Computed values

With DFT (PBEsol), we obtain for Pt4Se3SO16 (Imm2) (remark: doubtful: the cell and its end members may not have kept one structure) an energy of mixing from PtSeO4 and PtSO4 in the Cmcm structure of 3.161 meV/atom.